Simulation summary

We ran DD-r2SCAN on a pair made of magnesium replacing silicon and sulfur replacing oxygen (Mg(Si)–S(O)) in alpha-quartz silica (ground-state structure at each charge state q) (remark: the supercell may bias an open shell's anisotropy; not checked against measurements) and found that its dE_f/dε_∥ ((001) biaxial strain, tension positive, charge state -1, EF = E_VBM) is -141 meV/%, its dE_f/dε for uniaxial stress ∥ [100] (ε > 0 in tension, q = -1, EF = E_VBM, min. over orientations) is -108 meV/% and its maximum strain derivative of the defect formation energy over orientations, uniaxial tension along [100], charge state -1, Fermi level at the VBM is 15 meV/%.